formula & case & functional & remark & result \\
\hline
uncovered (110) surface of TiO$_{2}$ with the rutile structure & ordered monolayer of the carboxylic acid C5H10O2 (R-COOH → RCOO* + H*, R = butyl, H* on a surface anion), 5.23 molecules per nm², 2 per cell & rev-vdW-DF2 & sensitive to the slab's thickness; not every molecule is bonded to the surface; protons moved, so the layer isn't quite the equation's product & N$_{gauche}$ in the tails 0 per cell; average number of molecule–surface bonds 1 per molecule; bond length ⟨r(O_mol–Ti_surf)⟩ 2.06 Å \\
pristine (010) surface of β-Ga$_{2}$O$_{3}$ & ordered monolayer of the phosphonic acid C10H6F17O3P (R-PO(OH)2 → RPO3H* + H*, R = 1H,1H,2H,2H-perfluorodecyl, H* on a surface anion), 2.91 molecules per nm², 2 per cell & rev-vdW-DF2 & protons moved, so the layer isn't quite the equation's product; includes a rearrangement of the surface & N$_{gauche}$ in the tails 0 per cell; average number of molecule–surface bonds 2.5 per molecule; bond length ⟨r(O_mol–Ga_surf)⟩ 2.00 Å \\
pristine Pd(111) & ordered monolayer of the thiol C4H10S (R-SH → RS* + ½ H2, R = butyl), 4.36 molecules per nm², 2 per cell & rev-vdW-DF2 & r2SCAN+rVV10's magnetism here may be an artefact & N$_{gauche}$ in the tails 0 per cell; average number of molecule–surface bonds 3 per molecule; bond length ⟨r(S_mol–Pd_surf)⟩ 2.45 Å \\
clean wz-ZnO(10$\bar{1}$0) surface & ordered monolayer of the thiol C11H24S (R-SH → RS* + H*, R = undecyl, H* on a surface anion), 4.47 molecules per nm², 3 per cell & rev-vdW-DF2 & - & N$_{gauche}$ in the tails 0 per cell; average number of molecule–surface bonds 1.67 per molecule; bond length ⟨r(S_mol–Zn_surf)⟩ 2.41 Å \\
pristine Nb(110) & ordered monolayer of the carboxylic acid C5H10O2 (R-COOH → RCOO* + ½ H2, R = butyl), 4.34 molecules per nm², 1 per cell & rev-vdW-DF2 & a carboxylate has bent over, and binds through its carbon too & N$_{gauche}$ in the tails 0 per cell; average number of molecule–surface bonds 9 per molecule; bond length ⟨r(O_mol–Nb_surf)⟩ 2.31 Å; bond length ⟨r(C_mol–Nb_surf)⟩ 2.50 Å \\
pristine Pt(111) & ordered monolayer of the carboxylic acid C13H23F3O2 (R-COOH → RCOO* + ½ H2, R = 12,12,12-trifluorododecyl), 3.75 molecules per nm², 1 per cell & rev-vdW-DF2 & - & N$_{gauche}$ in the tails 0 per cell; average number of molecule–surface bonds 2 per molecule; bond length ⟨r(O_mol–Pt_surf)⟩ 2.12 Å \\
bare (10$\bar{1}$0) surface of GaN & ordered monolayer of the alcohol C10H5F17O (R-OH → RO* + H*, R = 1H,1H,2H,2H-perfluorodecyl, H* on a surface anion), 3.04 molecules per nm², 1 per cell & rev-vdW-DF2 & - & N$_{gauche}$ in the tails 0 per cell; average number of molecule–surface bonds 1 per molecule; adsorbate oxygen to surface gallium bond length 1.84 Å \\
pristine Ru(10$\bar{1}$0) & ordered monolayer of the thiol C4H10S (R-SH → RS* + ½ H2, R = butyl), 3.49 molecules per nm², 2 per cell & rev-vdW-DF2 & - & N$_{gauche}$ in the tails 0 per cell; average number of molecule–surface bonds 3 per molecule; bond length ⟨r(S_mol–Ru_surf)⟩ 2.42 Å \\
uncovered (110) surface of SnO$_{2}$ with the rutile structure & ordered monolayer of the thiol C6H5F9S (R-SH → RS* + H*, R = 1H,1H,2H,2H-perfluorohexyl, H* on a surface anion), 2.33 molecules per nm², 1 per cell & rev-vdW-DF2 & sensitive to the slab's thickness & N$_{gauche}$ in the tails 0 per cell; average number of molecule–surface bonds 1 per molecule; adsorbate sulfur to surface tin bond length 2.49 Å \\
bare Al(111) & ordered monolayer of the thiol C12H26S (R-SH → RS* + ½ H2, R = dodecyl), 4.84 molecules per nm², 1 per cell & rev-vdW-DF2 & - & N$_{gauche}$ in the tails 0 per cell; average number of molecule–surface bonds 2 per molecule; bond length ⟨r(S_mol–Al_surf)⟩ 2.45 Å \\
H-terminated diamond(111), with one H on each top C atom & ordered monolayer of the alkene C10H20 (C-H* + R-CH=CH2 → C-CH2CH2R*, R = octyl), 3.65 molecules per nm², 1 per cell & rev-vdW-DF2 & - & N$_{gauche}$ in the tails 0 per cell; average number of molecule–surface bonds 1 per molecule; bond length from the molecule's C to the surface's C 1.58 Å \\
pristine Ir(111) & ordered monolayer of the thiol C6H5F9S (R-SH → RS* + ½ H2, R = 1H,1H,2H,2H-perfluorohexyl), 2.24 molecules per nm², 1 per cell & rev-vdW-DF2 & - & N$_{gauche}$ in the tails 0 per cell; average number of molecule–surface bonds 3 per molecule; bond length ⟨r(S_mol–Ir_surf)⟩ 2.55 Å \\
bare CoSi2(111), ending in a Si-Co-Si trilayer & ordered monolayer of the carboxylic acid C13H26O2 (R-COOH → RCOO* + ½ H2, R = dodecyl), 5.47 molecules per nm², 2 per cell & rev-vdW-DF2 & includes a rearrangement of the surface & N$_{gauche}$ in the tails 0 per cell; average number of molecule–surface bonds 1.5 per molecule; bond length ⟨r(O_mol–Si_surf)⟩ 1.80 Å \\
bare (10$\bar{1}$0) surface of AlN & ordered monolayer of the carboxylic acid C12H25NO2 (R-COOH → RCOO* + H*, R = 11-aminoundecyl, H* on a surface anion), 2.59 molecules per nm², 2 per cell & rev-vdW-DF2 & - & N$_{gauche}$ in the tails 0 per cell; average number of molecule–surface bonds 2 per molecule; bond length ⟨r(O_mol–Al_surf)⟩ 1.88 Å \\
pristine Rh(111) & ordered monolayer of the amine C12H27N (R-NH2 → RNH2*, R = dodecyl), 5.36 molecules per nm², 1 per cell & rev-vdW-DF2 & - & N$_{gauche}$ in the tails 0 per cell; average number of molecule–surface bonds 1 per molecule; adsorbate nitrogen to surface rhodium bond length 2.16 Å \\
bare tetragonal W2N(001), of the β-Mo2N type & ordered monolayer of the amine C18H39N (R-NH2 → RNH2*, R = octadecyl), 5.46 molecules per nm², 1 per cell & rev-vdW-DF2 & - & N$_{gauche}$ in the tails 0 per cell; average number of molecule–surface bonds 1 per molecule; adsorbate nitrogen to surface tungsten bond length 2.26 Å \\
pristine Ag(111) & ordered monolayer of the carboxylic acid C12H24O2 (R-COOH → RCOO* + ½ H2, R = undecyl), 3.97 molecules per nm², 2 per cell & rev-vdW-DF2 & - & N$_{gauche}$ in the tails 0 per cell; average number of molecule–surface bonds 2.5 per molecule; bond length ⟨r(O_mol–Ag_surf)⟩ 2.32 Å \\
H-terminated Ge(111) (one H per surface Ge atom) & ordered monolayer of the alkene C14H28 (Ge-H* + R-CH=CH2 → Ge-CH2CH2R*, R = dodecyl), 4.81 molecules per nm², 2 per cell & rev-vdW-DF2 & - & N$_{gauche}$ in the tails 0 per cell; average number of molecule–surface bonds 1 per molecule; bond length ⟨r(C_mol–Ge_surf)⟩ 2.01 Å \\
bare W(110) & ordered monolayer of the carboxylic acid C13H23F3O2 (R-COOH → RCOO* + ½ H2, R = 12,12,12-trifluorododecyl), 4.72 molecules per nm², 1 per cell & rev-vdW-DF2 & a carboxylate has bent over, and binds through its carbon too & N$_{gauche}$ in the tails 0 per cell; average number of molecule–surface bonds 6 per molecule; bond length ⟨r(O_mol–W_surf)⟩ 2.18 Å; bond length ⟨r(C_mol–W_surf)⟩ 2.46 Å \\
bare Re(0001) & ordered monolayer of the carboxylic acid C19H38O2 (R-COOH → RCOO* + ½ H2, R = octadecyl), 4.36 molecules per nm², 2 per cell & rev-vdW-DF2 & - & N$_{gauche}$ in the tails 0 per cell; average number of molecule–surface bonds 2 per molecule; bond length ⟨r(O_mol–Re_surf)⟩ 2.14 Å \\
bare (100) surface of MgO & ordered monolayer of the sulfonic acid C12H26O3S (R-SO3H → RSO3* + H*, R = dodecyl, H* on a surface anion), 4.55 molecules per nm², 2 per cell & rev-vdW-DF2 & - & N$_{gauche}$ in the tails 0 per cell; average number of molecule–surface bonds 2 per molecule; bond length ⟨r(O_mol–Mg_surf)⟩ 2.05 Å \\
pristine Cu(100) & ordered monolayer of the phosphonic acid C11H26NO3P (R-PO(OH)2 → RPO3H* + ½ H2, R = 11-aminoundecyl), 5.26 molecules per nm², 2 per cell & rev-vdW-DF2 & a proton has passed between the heads, so the equation gives their average form & N$_{gauche}$ in the tails 0 per cell; average number of molecule–surface bonds 2.5 per molecule; bond length ⟨r(O_mol–Cu_surf)⟩ 2.03 Å \\
pristine Au(111) & ordered monolayer of the amine C12H27N (R-NH2 → RNH2*, R = dodecyl), 5.49 molecules per nm², 2 per cell & rev-vdW-DF2 & without the herringbone reconstruction; not every molecule is bonded to the surface & N$_{gauche}$ in the tails 0 per cell; average number of molecule–surface bonds 0.5 per molecule; adsorbate nitrogen to surface gold bond length 2.36 Å \\
pristine α-Al$_{2}$O$_{3}$(1$\bar{1}$02) & ordered monolayer of the carboxylic acid C11H5F17O2 (R-COOH → RCOO* + H*, R = 1H,1H,2H,2H-perfluorodecyl, H* on a surface anion), 3.08 molecules per nm², 3 per cell & rev-vdW-DF2 & - & N$_{gauche}$ in the tails 1 per cell; average number of molecule–surface bonds 2 per molecule; bond length ⟨r(O_mol–Al_surf)⟩ 1.92 Å \\